DFT results

At the r²SCAN on HSE06 geometries level, an antimony substitutional on hafnium (SbHf) in HfZrO₄ (space group Pc) (polar orthorhombic phase, Hf and Zr in alternate (001) planes, charge -2, spin 1/2, about C1 symmetry, nucleus: Zr with 7 O at 2.13 to 2.35 Å, with the most spin) (remark: not checked against measurements; this charge is never the stable one; a lower, rearranged state exists; the sign means little, as η is near 1) shows a quadrupolar coupling constant of ⁹¹Zr of -24.2 MHz. According to r²SCAN on HSE06 geometries, a fluorine substitutional on oxygen adjacent to the hydrogen interstitial (F_O–Hᵢ) in monoclinic ZrO₂ (charge +1, spin 1/2, on the O site with 3 Zr at a mean 2.09 Å, about C1 symmetry, nucleus: Zr with 7 O at 2.08 to 2.25 Å, 3.25 Å from the atom with the most spin) (remark: not checked against measurements; this charge is never the stable one) has a quadrupolar coupling constant of ⁹¹Zr of -14.9 MHz.